Task: estimate the r2SCAN+rVV10 result for a (101) slab of Cd3Pd5 (space group I4/mmm).
Answer: work function 4.43 eV

Task: estimate the r²SCAN result for the (01-11) surface of BaSn2 (space group P-3m1).
Answer: work function 3.69 eV

Task: estimate the r²SCAN result for the (11-21) surface of CaAg3Ga2 (space group P6/mmm).
Answer: work function 3.85 eV

Q: What does r²SCAN give for the (112) surface of ZrMoAl6 (space group P4/mmm)?
A: The work function is 4.07 eV.